Simulation summary

crystal & case & functional & remark & out-of-plane IR intensity per cell [km/mol] \\
\hline
(101)-oriented alpha-cristobalite SiO$_2$ with 4.9 Q3 Si-OH surface sites per nm² & band of the torsion of OH bonded to Hf (mixed with the skeletal bend at Hf bonded to Cl and four O; the lower in wavenumber of 2 such; one mode per cell) at the reacting site before the step O-HfCl(OH)2* + H2O → O-Hf(OH)3* + HCl (earlier: HfCl4 binds at O-H and loses Cl as HCl, then H2O replaces the grafted group's Cl with OH, releasing HCl (twice)), 1.6 nm² surface cell & PBEsol & not checked against measurements; less sure, as it couples to atoms that were held & 45 \\